Calculated properties

Within DFT-r2SCAN, BeSi(PO₄)₂ in C2 is found to have a bulk modulus of 24 GPa. Ni₄BeSi in P4/mmm was studied in DFT-r2SCAN, where its density equals 7.65 g/cm³, its energy above competing phases equals 18 meV/atom, its cohesive energy equals 4.94 eV/atom and its states at Fermi level equals 0.42 per eV per atom. Co₃MnS₈ in R3̄ was studied in DFT-r2SCAN, where its density equals 4.45 g/cm³, its energy above competing phases equals 54 meV/atom, its cohesive energy equals 3.91 eV/atom and its states at Fermi level equals 0.31 per eV per atom. BaCeN₂ in R3̄m was studied in DFT-PBE, where its energy of formation equals -1.0 eV per atom. La4Ge3 in I-43d was studied in DFT-PBE, where its volume equals 30 Å³ per atom. Ti₃B₄O in R3̄m was studied in DFT-r2SCAN, where its volume equals 9 Å³ per atom. Within DFT-r2SCAN, Cs₁₂Ag₆F₁₉ in P1 is found to have a computed least direct gap of 0.26 eV. Within DFT-r2SCAN, PdBi in P2₁/c is found to have a net moment of 0.0 μB per atom.